First-principles data

Task: estimate the r2SCAN+rVV10 result for a shorted metal-ferroelectric-metal structure of Pca2_1 Hf₀.₅Zr₀.₅O₂(001) with Ti-terminated TiN(111) as top and bottom electrodes (8 cation planes thick, ordered alloy, rock-salt TiN strained to fit the film, abrupt single-domain model, polarization counted from cubic fluorite, with 1/2 N added for each outermost cation at its top interface, polarized toward the top interface, at the interface that the polarization points toward) (remark: not checked against measurements; the film reconstructed here).
Answer: maximum height of the film's O atoms above its outermost cation plane 1.52 angstrom

Task: estimate the r2SCAN+rVV10 result for a shorted capacitor of polar (Pca21) Hf0.5Zr0.5O2 (001) between W(110) electrodes (8 cation planes thick, ordered alloy, bcc W strained to fit the film, abrupt single-domain model, polarization counted from cubic fluorite, with 1/2 O removed and 1/2 N added for each outermost cation at its top interface, polarized toward the top interface, at the interface that the polarization points toward) (remark: not checked against measurements; the film reconstructed here).
Answer: maximum height of the film's O atoms above its outermost cation plane 0.45 angstrom

Task: estimate the r2SCAN+rVV10 result for a short-circuited Mo(110)/Hf₀.₅Zr₀.₅O₂(001)/Mo(110) capacitor with a polar Pca2_1 film (8 cation planes thick, ordered alloy, bcc Mo strained to fit the film, abrupt single-domain model, polarization counted from cubic fluorite, with 1/2 H added for each outermost cation at its top interface, polarized toward the top interface, at the interface that the polarization points toward) (remark: not checked against measurements).
Answer: maximum height of the film's O atoms above its outermost cation plane 0.87 angstrom

Task: estimate the r2SCAN+rVV10 result for a short-circuited Ru(0001)/Hf₀.₅Zr₀.₅O₂(111)/Ru(0001) capacitor with a polar Pca2_1 film (6 cation planes thick, ordered alloy, hcp Ru strained to fit the film, abrupt single-domain model, polarization counted from cubic fluorite, with 1/2 F added for each outermost cation at its top interface, polarized away from the top interface, at the interface that the polarization points away from) (remark: not checked against measurements).
Answer: maximum height of the film's O atoms above its outermost cation plane 2.40 angstrom